Calculated properties

According to r²SCAN, ScRuSbO6 (space group P42nm) has a d_NN(Ru–O) of 1.97 Å, a d_NN(Sb–O) of 1.98 Å and a d_NN(Sc–O) of 2.05 Å.

According to r²SCAN, Y3Ir2Si2 (space group Pbcm) has a density of states at the Fermi energy of 0.47 per eV per atom.

At the r²SCAN level, Li4Ce3Ge4 (space group Immm) shows an average Bader volume of Li of 3.5 Å3, an average Bader volume of Ce of 23.4 Å3 and an average Bader volume of Ge of 35.2 Å3.

According to r²SCAN, KNaLaNbO5 (space group P4/nmm) has a density of states effective mass for electrons of 0.97 m_e, a N_c at 300 K of 2.4e+19 per cm³, a spacing of the two lowest CBs of 0.42 eV, a valence-band hole effective mass of 2.5 m_e, a hole density-of-states effective mass of 11 m_e and a 300 K effective density of valence-band states N_V of 8.6e+20 per cm³.

According to r²SCAN, Na2PdSe2 (space group Immm) has a density of states effective mass for electrons of 2.1 m_e, a N_c at 300 K of 7.7e+19 per cm³, a spacing of the two lowest CBs of 3.49 eV, a valence-band hole effective mass of 1.1 m_e, a hole density-of-states effective mass of 1.1 m_e and a 300 K effective density of valence-band states N_V of 2.8e+19 per cm³.

At the r2SCAN+rVV10 level, CsGdTe4 (space group P4/nbm) shows an abs(m_spin) on Gd (SOC) of 7.04 Bohr magnetons.

According to r2SCAN+rVV10, BaAgNbS4 (space group P21/m) has a C11 of 74.8 GPa, a C12 of 19.2 GPa, a C13 of 33.5 GPa, a C22 of 33.1 GPa, a C23 of 14.5 GPa and a C33 of 74.4 GPa.

At the r2SCAN shifted to the HSE06 gap level, Ag3(AsF6)Br2 (space group C2/m) shows an energy at which direct absorption first reaches 1 per micrometre of 4.13 eV, a computed E_onset − E_g of 1.17 eV, an energy at which direct absorption first reaches 10 per micrometre of 4.89 eV, a direct-transition absorption coefficient α(589 nm) of 0.00 per μm and a theoretical maximum power conversion efficiency of a 0.5 μm thick solar cell from direct absorption of 0.7 %.

At the r2SCAN+rVV10 level, FrLaMnSe3 (space group Cmcm) shows a d_NN(Mn–Se) of 2.49 Å, a d_NN(La–Se) of 3.00 Å and a d_NN(Fr–Se) of 3.72 Å.

At the r²SCAN level, La2RhIr3P4 (space group P-4m2) shows a ρλ along the worst axis of 39.3 ×10⁻¹⁶ Ω m² and a transport spin polarisation of -5 %.

At the r²SCAN level, La3Gd5O12 (space group I212121) shows an average Bader charge of La of 2.10 e, an average Bader charge of Gd of 2.12 e and an average Bader charge of O of -1.41 e.

At the r²SCAN level, Ta9Nb2 (space group C2/m) shows a formation enthalpy of 0.0 eV per atom.

At the r²SCAN level, Sc5Ta (space group Amm2) shows a μ_0M_s of 0.12 T and a spin polarisation at the Fermi level of -4 %.

At the r²SCAN level, SrEu2V2O8 (space group R-3m) shows a depth of the opposite-spin VBM below the overall VBM of 3.67 eV and an opposite-spin CBM relative to the overall CBM of 0.26 eV.

At the r2SCAN+rVV10 level, Cd3MnSe4 (space group P-43m) shows a largest local spin moment inside an integration sphere of 4.30 Bohr magnetons.

At the r²SCAN level, Sr2Au5Si3 (space group Ibam) shows a width of the hyperbolic frequency range of 0.00 eV and an average interband ε₂ between 800 and 2500 nm of 46.